DFT results

compound  symmetry  method  result
NiPtZn2  Fm-3m  r2SCAN meta-GGA  ω_p 6.61 eV; Fermi-surface rms average of v_F 7.67 ×10⁵ m/s; figure of merit ρ_0λ 9.96 ×10⁻¹⁶ Ω m²; current spin polarisation P 34 %
LiUBr6  C2  r2SCAN+rVV10 shifted to the HSE06 gap  long-wavelength limit of the optical refractive index n_∞ 2.02; high-frequency dielectric constant ε_∞ 4.08; index of refraction n for 589 nm light 2.13; Δn (long-wavelength limit) 0.028; 589 nm birefringence 0.037; E_onset (direct absorption, α = 1/μm) 3.05 eV
Sc4Pt2Sn  P63/mmc  r2SCAN meta-GGA  Sn 5p PDOS per atom integrated over occupied states 3.3; occupied Sn 5p band center relative to the Fermi level -2.73 eV
Ba4SrB3N6  Im-3m  r2SCAN meta-GGA  reflectivity (450 nm) 13 %; reflectivity (550 nm) 9 %; reflectivity (633 nm) 10 %; reflectivity (650 nm) 11 %